Calculated properties

AgAu2Ni (space group Cm)
functional: GGA-PBEsol
mean nearest-neighbour (NN) distance of gold for a coordination number of 12: 2.796 Å
mean nearest-neighbour (NN) distance of nickel for a coordination number of 12: 2.776 Å

AgAu2Cu2 (space group C2/m)
functional: r²SCAN
mean nearest-neighbour (NN) distance of gold for a coordination number of 12: 2.793 Å
mean nearest-neighbour (NN) distance of silver for a coordination number of 12: 2.802 Å

AgAuNi10 (space group C2/m)
functional: GGA-PBEsol
mean nearest-neighbour (NN) distance of gold for a coordination number of 12: 2.567 Å
mean nearest-neighbour (NN) distance of silver for a coordination number of 12: 2.568 Å

Au3Cu2 (space group C2/m)
functional: r²SCAN
mean nearest-neighbour (NN) distance of gold for a coordination number of 12: 2.797 Å